DFT results

* InTaS2 [#187], cell and coordinates from the r²SCAN meta-GGA: r2SCAN+SOC Sharvin conductance per unit area through the (0001) plane 0.208 ×10¹⁵ S/m², Sharvin conductance per unit area through the (10-10) plane 0.381 ×10¹⁵ S/m², Sharvin conductance per unit area through the (11-20) plane 0.378 ×10¹⁵ S/m², Sharvin conductance per unit area through the (10-11) plane 0.383 ×10¹⁵ S/m²
* YRhSn [#189], cell and coordinates from the r²SCAN meta-GGA: LAK Sharvin conductance per unit area through the (0001) plane 0.483 ×10¹⁵ S/m², Sharvin conductance per unit area through the (10-10) plane 0.299 ×10¹⁵ S/m², Sharvin conductance per unit area through the (11-20) plane 0.304 ×10¹⁵ S/m², Sharvin conductance per unit area through the (10-11) plane 0.444 ×10¹⁵ S/m²
* SrSn3 [#166], cell and coordinates from the r²SCAN meta-GGA: LAK Sharvin conductance per unit area through the (0001) plane 0.267 ×10¹⁵ S/m², Sharvin conductance per unit area through the (10-10) plane 0.259 ×10¹⁵ S/m², Sharvin conductance per unit area through the (11-20) plane 0.264 ×10¹⁵ S/m², Sharvin conductance per unit area through the (10-11) plane 0.259 ×10¹⁵ S/m²
* Lu3Cu4Si4 [#71], r2SCAN-relaxed structure, a < b < c: HSE06 Sharvin conductance per unit area through the (001) plane 0.194 ×10¹⁵ S/m², Sharvin conductance per unit area through the (100) plane 0.322 ×10¹⁵ S/m², Sharvin conductance per unit area through the (010) plane 0.234 ×10¹⁵ S/m², Sharvin conductance per unit area through the (110) plane 0.316 ×10¹⁵ S/m², Sharvin conductance per unit area through the (101) plane 0.315 ×10¹⁵ S/m², Sharvin conductance per unit area through the (011) plane 0.237 ×10¹⁵ S/m²
* Sc3SnC [Pm-3m], r2SCAN structure: r2SCAN Sharvin conductance per unit area through the (001) plane 0.408 ×10¹⁵ S/m², Sharvin conductance per unit area through the (110) plane 0.363 ×10¹⁵ S/m², Sharvin conductance per unit area through the (111) plane 0.364 ×10¹⁵ S/m²
* YRhGa [#62], relaxed using the r2SCAN functional, b the shortest axis and c the longest: PBEsol Sharvin conductance per unit area through the (001) plane 0.245 ×10¹⁵ S/m², Sharvin conductance per unit area through the (100) plane 0.462 ×10¹⁵ S/m², Sharvin conductance per unit area through the (010) plane 0.625 ×10¹⁵ S/m², Sharvin conductance per unit area through the (110) plane 0.625 ×10¹⁵ S/m², Sharvin conductance per unit area through the (101) plane 0.386 ×10¹⁵ S/m², Sharvin conductance per unit area through the (011) plane 0.563 ×10¹⁵ S/m²
* LaRu2P2 [#139], cell and coordinates from the r²SCAN meta-GGA: r2SCAN+SOC Sharvin conductance per unit area through the (001) plane 0.669 ×10¹⁵ S/m², Sharvin conductance per unit area through the (100) plane 0.436 ×10¹⁵ S/m², Sharvin conductance per unit area through the (110) plane 0.428 ×10¹⁵ S/m², Sharvin conductance per unit area through the (101) plane 0.500 ×10¹⁵ S/m², Sharvin conductance per unit area through the (111) plane 0.466 ×10¹⁵ S/m²
* YZnGe [#194], cell and coordinates from the r²SCAN meta-GGA: HSE06 Sharvin conductance per unit area through the (0001) plane 0.132 ×10¹⁵ S/m², Sharvin conductance per unit area through the (10-10) plane 0.195 ×10¹⁵ S/m², Sharvin conductance per unit area through the (11-20) plane 0.194 ×10¹⁵ S/m², Sharvin conductance per unit area through the (10-11) plane 0.195 ×10¹⁵ S/m²
* Zr5AlSb3 [#193], cell and coordinates from the r²SCAN meta-GGA: r2SCAN+SOC Sharvin conductance per unit area through the (0001) plane 0.227 ×10¹⁵ S/m², Sharvin conductance per unit area through the (10-10) plane 0.198 ×10¹⁵ S/m², Sharvin conductance per unit area through the (11-20) plane 0.197 ×10¹⁵ S/m², Sharvin conductance per unit area through the (10-11) plane 0.221 ×10¹⁵ S/m²
* Al2NiSc [Cmcm], r2SCAN structure, axes a < c < b: r2SCAN Sharvin conductance per unit area through the (111) plane 0.521 ×10¹⁵ S/m²
* Zr5Sn3B [P63/mcm], r2SCAN structure: r2SCAN Sharvin conductance per unit area through the (0001) plane 0.466 ×10¹⁵ S/m², Sharvin conductance per unit area through the (10-10) plane 0.184 ×10¹⁵ S/m², Sharvin conductance per unit area through the (11-20) plane 0.189 ×10¹⁵ S/m², Sharvin conductance per unit area through the (10-11) plane 0.402 ×10¹⁵ S/m²
* Hf5CuPb3 [#193], cell and coordinates from the r²SCAN meta-GGA: r2SCAN Sharvin conductance per unit area through the (0001) plane 0.600 ×10¹⁵ S/m², Sharvin conductance per unit area through the (10-10) plane 0.243 ×10¹⁵ S/m², Sharvin conductance per unit area through the (11-20) plane 0.245 ×10¹⁵ S/m², Sharvin conductance per unit area through the (10-11) plane 0.500 ×10¹⁵ S/m²
* Ga [#63]: PBEsol (remark: not checked against measurements; the lattice has imaginary phonons at 295 K in one or more functionals) Sharvin conductance per unit area through the (111) plane 1.13 ×10¹⁵ S/m², average Sharvin conductance per unit area over all plane orientations 1.10 ×10¹⁵ S/m²
* B2 TiRh, cell and coordinates from the r²SCAN meta-GGA: LAK (remark: the lattice has imaginary phonons at 295 K in one or more functionals) Sharvin conductance per unit area through the (001) plane 1.36 ×10¹⁵ S/m², Sharvin conductance per unit area through the (110) plane 1.38 ×10¹⁵ S/m², Sharvin conductance per unit area through the (111) plane 1.40 ×10¹⁵ S/m²
* B2 AuZn, cell and coordinates from the r²SCAN meta-GGA: PBEsol (remark: the lattice has imaginary phonons at 295 K in one or more functionals) Sharvin conductance per unit area through the (001) plane 0.919 ×10¹⁵ S/m², Sharvin conductance per unit area through the (110) plane 0.897 ×10¹⁵ S/m², Sharvin conductance per unit area through the (111) plane 0.933 ×10¹⁵ S/m²
* Pd3In [Pm-3m]: LAK (remark: not checked against measurements) Sharvin conductance per unit area through the (001) plane 0.710 ×10¹⁵ S/m², Sharvin conductance per unit area through the (110) plane 0.728 ×10¹⁵ S/m², Sharvin conductance per unit area through the (111) plane 0.724 ×10¹⁵ S/m², average Sharvin conductance per unit area over all plane orientations 0.718 ×10¹⁵ S/m²
* Hf3Ni2Si3 [Cmcm], r2SCAN structure, axes a < b < c: PBEsol Sharvin conductance per unit area through the (111) plane 0.343 ×10¹⁵ S/m²
* L10 CuAu [#123]: TASK (remark: not checked against measurements; the lattice has imaginary phonons at 295 K in one or more functionals) Sharvin conductance per unit area through the (001) plane 0.864 ×10¹⁵ S/m², Sharvin conductance per unit area through the (100) plane 1.02 ×10¹⁵ S/m², Sharvin conductance per unit area through the (110) plane 0.970 ×10¹⁵ S/m², Sharvin conductance per unit area through the (101) plane 0.930 ×10¹⁵ S/m², Sharvin conductance per unit area through the (111) plane 0.982 ×10¹⁵ S/m², average Sharvin conductance per unit area over all plane orientations 0.955 ×10¹⁵ S/m²
* TiP-type HfAs [#194], cell and coordinates from the r²SCAN meta-GGA: r2SCAN+SOC Sharvin conductance per unit area through the (0001) plane 0.167 ×10¹⁵ S/m², Sharvin conductance per unit area through the (10-10) plane 0.235 ×10¹⁵ S/m², Sharvin conductance per unit area through the (11-20) plane 0.241 ×10¹⁵ S/m², Sharvin conductance per unit area through the (10-11) plane 0.233 ×10¹⁵ S/m²
* NbSn2 [#70], r2SCAN-relaxed structure, a < b < c: r2SCAN+SOC Sharvin conductance per unit area through the (001) plane 0.291 ×10¹⁵ S/m², Sharvin conductance per unit area through the (100) plane 0.331 ×10¹⁵ S/m², Sharvin conductance per unit area through the (010) plane 0.386 ×10¹⁵ S/m², Sharvin conductance per unit area through the (110) plane 0.355 ×10¹⁵ S/m², Sharvin conductance per unit area through the (101) plane 0.328 ×10¹⁵ S/m², Sharvin conductance per unit area through the (011) plane 0.380 ×10¹⁵ S/m²
* MgGa2 [#55], DFT-r2SCAN optimised structure, c0 < a0 < b0: LAK Sharvin conductance per unit area through the (111) plane 0.498 ×10¹⁵ S/m²
* Ca2MgPt2 [#71]: PBEsol (remark: not checked against measurements) Sharvin conductance per unit area through the (001) plane 0.387 ×10¹⁵ S/m², Sharvin conductance per unit area through the (100) plane 0.530 ×10¹⁵ S/m², Sharvin conductance per unit area through the (010) plane 0.560 ×10¹⁵ S/m², Sharvin conductance per unit area through the (110) plane 0.553 ×10¹⁵ S/m², Sharvin conductance per unit area through the (101) plane 0.529 ×10¹⁵ S/m², Sharvin conductance per unit area through the (011) plane 0.534 ×10¹⁵ S/m²
* Hf3Sb [I-4], r2SCAN structure: PBEsol Sharvin conductance per unit area through the (001) plane 0.199 ×10¹⁵ S/m², Sharvin conductance per unit area through the (100) plane 0.149 ×10¹⁵ S/m², Sharvin conductance per unit area through the (110) plane 0.151 ×10¹⁵ S/m², Sharvin conductance per unit area through the (101) plane 0.192 ×10¹⁵ S/m², Sharvin conductance per unit area through the (111) plane 0.187 ×10¹⁵ S/m²
* Mg3Au [#194], cell and coordinates from the r²SCAN meta-GGA: r2SCAN+SOC Sharvin conductance per unit area through the (0001) plane 0.377 ×10¹⁵ S/m², Sharvin conductance per unit area through the (10-10) plane 0.512 ×10¹⁵ S/m², Sharvin conductance per unit area through the (11-20) plane 0.506 ×10¹⁵ S/m², Sharvin conductance per unit area through the (10-11) plane 0.497 ×10¹⁵ S/m²
* Pt3O4 [Pm-3n], r2SCAN structure: r2SCAN+SOC Sharvin conductance per unit area through the (001) plane 0.375 ×10¹⁵ S/m², Sharvin conductance per unit area through the (110) plane 0.418 ×10¹⁵ S/m², Sharvin conductance per unit area through the (111) plane 0.443 ×10¹⁵ S/m²
* full-Heusler Ni2TiSn, cell and coordinates from the r²SCAN meta-GGA: PBEsol (remark: the lattice has imaginary phonons at 295 K in one or more functionals) Sharvin conductance per unit area through the (001) plane 0.560 ×10¹⁵ S/m², Sharvin conductance per unit area through the (110) plane 0.575 ×10¹⁵ S/m², Sharvin conductance per unit area through the (111) plane 0.600 ×10¹⁵ S/m²
* Hf2Pd2In [#127]: RPBE (remark: not checked against measurements; the lattice has imaginary phonons at 295 K in one or more functionals) Sharvin conductance per unit area through the (001) plane 0.677 ×10¹⁵ S/m², Sharvin conductance per unit area through the (100) plane 0.284 ×10¹⁵ S/m², Sharvin conductance per unit area through the (110) plane 0.263 ×10¹⁵ S/m², Sharvin conductance per unit area through the (101) plane 0.630 ×10¹⁵ S/m², Sharvin conductance per unit area through the (111) plane 0.595 ×10¹⁵ S/m², average Sharvin conductance per unit area over all plane orientations 0.443 ×10¹⁵ S/m²
* Pt3Ge2 [#63], r2SCAN-optimized geometry with lattice parameters a < c < b: r2SCAN+SOC Sharvin conductance per unit area through the (111) plane 0.638 ×10¹⁵ S/m²
* AuTe2I [#51], structure optimized with r2SCAN, axes chosen so that a > c > b: PBEsol (remark: without dispersion, so weakly bound layers or chains may lie too far apart; its Fermi surface is small, so slight doping could change this greatly) Sharvin conductance per unit area through the (111) plane 0.0519 ×10¹⁵ S/m²
* RhSn2 [#140], cell and coordinates from the r²SCAN meta-GGA: LAK Sharvin conductance per unit area through the (001) plane 0.431 ×10¹⁵ S/m², Sharvin conductance per unit area through the (100) plane 0.562 ×10¹⁵ S/m², Sharvin conductance per unit area through the (110) plane 0.519 ×10¹⁵ S/m², Sharvin conductance per unit area through the (101) plane 0.480 ×10¹⁵ S/m², Sharvin conductance per unit area through the (111) plane 0.490 ×10¹⁵ S/m²
* NiAs-type RhBi [#194], cell and coordinates from the r²SCAN meta-GGA: LAK (remark: the lattice has imaginary phonons at 295 K in one or more functionals) Sharvin conductance per unit area through the (0001) plane 0.723 ×10¹⁵ S/m², Sharvin conductance per unit area through the (10-10) plane 0.861 ×10¹⁵ S/m², Sharvin conductance per unit area through the (11-20) plane 0.847 ×10¹⁵ S/m², Sharvin conductance per unit area through the (10-11) plane 0.795 ×10¹⁵ S/m²
* BaAl2Ge2 [#139], cell and coordinates from the r²SCAN meta-GGA: HSE06 Sharvin conductance per unit area through the (001) plane 0.114 ×10¹⁵ S/m², Sharvin conductance per unit area through the (100) plane 0.132 ×10¹⁵ S/m², Sharvin conductance per unit area through the (110) plane 0.129 ×10¹⁵ S/m², Sharvin conductance per unit area through the (101) plane 0.132 ×10¹⁵ S/m², Sharvin conductance per unit area through the (111) plane 0.130 ×10¹⁵ S/m²